Calculated properties

Crystal; Symmetry; Case; Method; Remark; Result
B2 AgMg; -; at 12 GPa; PBE+D3; -; "density of electronic states g(E) within roughly 0.2 eV on either side of the Fermi level 0.254 states/eV per atom; ⟨v_F⟩ 13.92 10⁵ m/s"
BaKNbO6Zr; F-43m, #216; +0.8% isotropic strain within the (001) plane; DFT (LDA); -; electron effective mass 0.46 m₀
NbMoO4; Cmmm; -; DFT-PBE; -; "ρ 6.044 g/cc; mean nearest-neighbour distance 2.008 Å; unit-cell edge length a 6.991 Å; b 7.028 Å; unit-cell edge length c 2.828 Å; Mo-site bond length averaged over the 6 nearest neighbours 2.031 Å"
SnGeSi2O8; Imm2; +0.5% uniaxial strain along [010]; optB88-vdW; -; electron effective mass 0.28 m₀
Lu2CuGa8; P4/mmm; -; PW91; -; E_form -0.35 eV per atom
Ti3Ta2Al11; P4mm; -; EAM (force field); -; "C11 90.34 GPa; C12 96.94 GPa; C13 60.66 GPa; C33 62.94 GPa; C44 28.92 GPa"
TaVS5; I4mm; at 4 GPa; vdW-DF-C09; doubtful: it relaxed to a cell whose proportions differ from the given one's by over 8%; mean atomic volume 27.7 Å³ per atom
cesium hexachlorotitanate; Fm-3m, #225; at 3 GPa; PBE0; -; theoretical direct gap E_g,dir 4.309 eV
Ga2S3TeTl2; -; two-dimensional (2D) nanosheet; DFT-PBEsol; doubtful; IP 5.23 eV
MoW; R-3m, #166; at 3 GPa; DFT-PBEsol; without LO-TO splitting; ω_max(Γ) 235 1/cm
ZrMoC2; P4/mmm; -1.5% biaxial strain in the (001) plane; DFT (r2SCAN); -; "unit-cell edge length a 3.163 Å; unit-cell edge length c 4.521 Å; ρ 7.752 g/cc; mean nearest-neighbour distance 2.237 Å; smallest first-neighbour distance of carbon 2.237 Å; maximum distance from C to its first-shell neighbors 2.261 Å"
CdMgS2; R-3m, #166; -0.75% isotropic strain within the (0001) plane; TASK; -; directionally averaged hole effective mass (harmonic mean) 0.776 m₀